Simulation summary

[r²SCAN ΔSCF on r²SCAN+rVV10 geometries] bare, unpassivated NiSi(010) (space group No. 62, Pnma setting, b shortest), surface Ni atom (bonded to 4 Si, and to Cl of the adsorbate; 0.2 Å above the adsorbate-free surface's top heavy atom; one of 2 alike) beside intact adsorbed GeCl4, coverage 0.89 per nm² (remark: its lab check passed, but had no case like this; the thin slab distorts; the surface is metastable, as it has a lower form; partly dissociated, with a bond stretched by over 18%; at best metastable, as a reacted form is lower): ΔE_B(Ni 2p3/2) relative to the substrate line = -0.86 eV, initial-state Ni 2p3/2 chemical shift referenced to the substrate signal = -0.79 eV, Ni 2p3/2 core-level shift from the substrate line (final-state part only) = -0.07 eV